[DFT (r2SCAN)] monoclinic Ti6N5 in No. 12, (110) surface plane, 8.5 Å thin film: surface energy = 2.66 J/m²
[rev-vdW-DF2] tetragonal LaRhGe in No. 109, (110) surface plane, 7.6 Å thin film (remark: doubtful: it includes the strain energy of another functional's geometry): surface energy = 1.26 J/m²
[optB88-vdW] CrMn2Ni in P4/mmm, (110) surface, 6.1 Å film (remark: doubtful: it includes the strain energy of another functional's geometry): surface energy = 2.38 J/m²
[r2SCAN+SOC] Ta4Rh5 in I4/mmm, (100) surface, 12.6 Å film (remark: doubtful: it includes the strain energy of another functional's geometry): surface energy = 2.79 J/m²
[MACE-MPA-0 (machine-learned potential)] HfZrGa2 in I41md, (110) surface, 6.8 Å film: surface energy = 1.52 J/m²
[EAM (force field)] monoclinic Ni3Cu7 in No. 12, (010) surface plane, 7.1 Å thin film: surface energy = 2.39 J/m²
[MACE-MPA-0 (machine-learned potential)] tetragonal ordered Hg0.5Zn0.5Se in No. 122, (110) surface plane, 8.3 Å thin film: surface energy = 0.20 J/m²
[r2SCAN+SOC] BaPt2GeBi in P21/m, (100) surface, 19.1 Å film: surface energy = 0.62 J/m²